tI32-BaGe3
functional: SG4
density of states within about 0.4 eV of the Fermi level: 0.404 states/eV per atom

Zn2CaTeO6 in R3
functional: CAM-B3LYP
theoretical band gap: 7.1 eV

Ni2LaGeSb in P4/nmm
functional: r2SCAN
density of states within about 0.4 eV of the Fermi level: 0.492 states/eV per atom

D1a Ni4Mo, (101) slab, 6.0 Å thick layer
functional: HSE06
work function: 4.7 eV

Th2S3-type titanium(III) oxide, Hf_Ti (site 2 of 2), x_Hf = 4.17%
functional: HSE06
lattice constant a: 7.801 Å
lattice constant b: 2.834 Å
lattice constant c: 8.124 Å
mean distance from the doped site to its 7 nearest neighbours: 2.126 Å
change in volume per atom: 1.049 %

InGeS3 in C2/m, atomically thin sheet, 2-layer stack
functional: r2SCAN+D3(BJ)-ATM
cleavage energy: 0.2 J/m²

Cu3Y2Si in Fmmm, Va_Y^{0} (next to 8 Cu and 4 Si), calculated in a cell of 36 atoms
functional: PBEsol
density of states within about 0.4 eV of the Fermi level: 0.589 states/eV per atom

Cu4PtLa in P-6m2, Ag_Pt, substituted fraction x = 1/6
functional: r2SCAN
substitution energy: 1.7 eV

SnSrRb2Te4 in I-42m, (001) slab, 19.9 Å thick layer
functional: HSE06
mean distance to the nearest neighbour: 3.045 Å
distance between the film's outermost nuclei: 19.34 Å
shortest distance between two atoms: 2.752 Å

BiAuCa2 in Fm-3m, (110) slab, 5.3 Å thick layer
functional: r2SCAN
surface energy: 0.6 J/m²

NiY2Ge6 in Amm2, (010) slab, 5.9 Å thick layer
functional: r2SCAN+SOC
remark: doubtful: it includes the strain energy of another functional's geometry
surface energy: 1.2 J/m²

SnSiGe2 in P3m1, Bi_Sn (site 1 of 4), substituted fraction x = 1/12
functional: MS1
remark: doubtful: it includes the strain energy of another functional's geometry
substitution energy: 1.0 eV